Simulation summary

Task: estimate the r2SCAN result for V4GaGeC2 (space group P-6m2).
Answer: heat of formation -0.59 eV/atom

Task: estimate the EAM (force field) result for NiCu3 intermetallic (space group Pmm2).
Answer: volume per atom 11.8 Å³ per atom

Task: estimate the MVS result for NpB2C (space group R-3m).
Answer: magnetization M 0.84 Bohr magnetons per atom

Q: What does mBJ give for the cadmium tin selenide Cd4SnSe5 (space group I-4) (remark: doubtful)?
A: The hole effective mass m_h* harmonically averaged over directions is 6.258 m_e.

Q: What does HSE06 give for Cd3HfRh8 intermetallic (space group P3m1) (remark: doubtful: it includes the strain energy of another functional's geometry)?
A: The heat of formation is -0.32 eV/atom.

Task: estimate the r2SCAN result for Cd3SbCl3 (space group Pm).
Answer: crystallographic density D_x 4.022 g/cm³, average nearest-neighbor distance 2.588 Å, a-axis lattice constant 7.048 Å, lattice constant b 4.712 Å, length of lattice vector c 7.184 Å and lattice parameter β (conventional cell) 101.9 °

Q: What does r2SCAN give for SrNiCuAu intermetallic (space group Pm)?
A: The shortest bond length from Au to its first coordination sphere is 2.494 Å and the distance from gold to the furthest atom in its first coordination sphere is 3.305 Å.

Task: estimate the TASK result for Hf4ZrS9Se (space group P3m1).
Answer: hole effective mass m_h* harmonically averaged over directions 0.364 m_e

Task: estimate the HISS result for Mn3FeCo2Ni6 (space group Pmm2).
Answer: D(E) averaged from about 0.4 eV below to about 0.4 eV above E_F 0.377 states/eV per atom, spin polarization near the Fermi level -56.35 % and maximum site-projected spin moment 3.890 μ_B

Task: estimate the HLE16 result for Na2HgSnSe4 (space group I-42m).
Answer: computed VBM–CBM gap 1.78 eV

Task: estimate the PET-OMat-S (machine-learned potential) result for Cu2CdSnSeTe3 (space group Ama2).
Answer: volume per atom 29.6 Å³ per atom

Task: estimate the PBEsol result for CaYCo2Al intermetallic (space group Imm2) (remark: without LO-TO splitting).
Answer: highest optical phonon frequency at Γ 305 1/cm

Q: What does PET-OMat-S (machine-learned potential) give for Pb7SSe4Te2 (space group R-3m)?
A: The Hill-averaged shear modulus G_H is 21.75 GPa, the polycrystalline Young's modulus (Hill) is 55.97 GPa, the elastic constant C11 is 71.28 GPa, the elastic constant C12 is 25.29 GPa, the elastic constant C13 is 35.05 GPa and the elastic constant C33 is 60.65 GPa.

Task: estimate the RPA@PBEsol result for FeMo intermetallic (space group Pm-3m) (remark: doubtful: it includes the strain energy of another functional's geometry).
Answer: heat of formation 0.21 eV/atom

Q: What does LDA give for TaV2Nb2Si10 (space group I4/mmm) (at 5 GPa)?
A: The D(E) averaged from about 0.4 eV below to about 0.4 eV above E_F is 0.376 states/eV per atom.

Q: What does HSE06 give for the platinum zinc germanide Pt2ZnGe2 (space group P-3m1) (at 8 GPa)?
A: The computed VBM–CBM gap is 0.00 eV.

Task: estimate the PBEsol result for Pt3PdIn2 (space group P4/mmm) (remark: doubtful: the cell is unstable against strain in DFT).
Answer: elastic constant C44 64.87 GPa and Poisson's ratio ν_H in the Hill approximation 0.414

Q: What does LDA give for CO2 (space group Pbcn) (at 1.5 GPa)?
A: The computed VBM–CBM gap is 6.44 eV.

Q: What does SevenNet-0 (machine-learned potential) give for PbMgSSe (space group R3m) (ordering with R3m symmetry, 25% of pairs unlike)?
A: The heat of formation is -0.89 eV/atom.

Task: estimate the SevenNet-l3i5 (machine-learned potential) result for Fe4Co4PtNi intermetallic (space group Amm2).
Answer: Hill-averaged shear modulus G_H 72.41 GPa, polycrystalline Young's modulus (Hill) 196.3 GPa, Poisson's ratio ν_H in the Hill approximation 0.355, longitudinal sound velocity v_l (polycrystalline) 5.596 km s⁻¹, S-wave velocity of the polycrystalline material 2.651 km s⁻¹ and elastic Debye temperature θ_D 393.5 K

Q: What does TM give for C4H10O (space group P1)?
A: The computed E_g (direct) is 5.895 eV.

Q: What does WC give for ZnAl2GeO6 (space group R3) (remark: doubtful: it includes the strain energy of another functional's geometry)?
A: The heat of formation is -2.35 eV/atom.

Task: estimate the HSE06 result for the sodium aluminum selenide NaAlSe2 (space group I-42d) (ε = +1.6% along [110], all other strain components zero).
Answer: average nearest-neighbor distance 2.530 Å, shortest bond length from Na to its first coordination sphere 2.929 Å and distance from sodium to the furthest atom in its first coordination sphere 2.933 Å

Q: What does LDA give for LiMnBi intermetallic (space group P4/nmm)?
A: The magnetization M is 0.00 Bohr magnetons per atom.